## Pd3Nb2Se8 (space group Pbam), F substitutional on Se (F_Se), Wyckoff site 4h, x = 0.07, y = 0.38, z = 0.5, growth conditions giving the lowest defect formation energy
r²SCAN with HSE06 band edges results
formation energy with Fermi level at valence band top (charge +1): 0.85 eV
formation energy with Fermi level at valence band top (charge 0): 1.52 eV
formation energy with Fermi level at valence band top (charge -1): 2.52 eV